| compound | system | theory | remark | energy relative to the mean of the two neighbouring charge states (positive if this form is never stable) [eV] |
|---|---|---|---|---|
| amorphous InGaZnO4 generated with a cooling rate of 270 K/ps | O vacancy (charge +1; the missing O was bonded to 2 In and 1 Ga; nearest metals Ga at 2.0 Å, In at 2.3 Å, In at 2.6 Å, Zn at 2.8 Å and In at 3.1 Å) | hybrid DFT (HSE06) | not checked against measurements; a learned potential made the glass | 0.23 |